Computed values

r2SCAN+rVV10 gives the reaction C5HF6O2* + H* → Hhfac at a full inhibitor layer of hexafluoroacetylacetone (enol) (bound by Hhfac + OH* → C5HO2F6* + H2O; 2.7 per nm²) on amorphous Al2O3 with 7.2 OH per nm² (1.11 nm² cell) (remark: one patch of a glass that a learned potential made; the slab has a lower form) a dTS(H–O) of the bond formed in the reaction of 1.07 angstrom, an O–H separation at the saddle point for the bond that breaks of 1.49 angstrom, an O–Al separation at the saddle point for the bond that breaks of 2.24 angstrom, a lower bound on the imaginary frequency along the reaction coordinate at the transition state of 431 cm-1 and a ZPE correction to Ea of -0.11 eV. r2SCAN+rVV10 gives the reaction RuO2(OH)(μ-O)* + H2 → RuHO2(μ-O)* + H2O on methylated amorphous SiO2 (a model of SiOCH), with 2.8 Si-CH3 and 1.4 OH per nm², carrying the product of C-H* + RuO4 → C-(RuO4·H)* (in-plane cell area 1.45 nm²) (remark: one patch of a glass that a learned potential made; the slab may have a lower form) a dTS(H–O) of the bond formed in the reaction of 1.25 angstrom, a dTS(Ru–H) of the bond formed in the reaction of 1.83 angstrom, a H-H distance at the transition state, for a bond that the reaction breaks of 1.07 angstrom and a lower bound on the imaginary frequency along the reaction coordinate at the transition state of 1455 cm-1.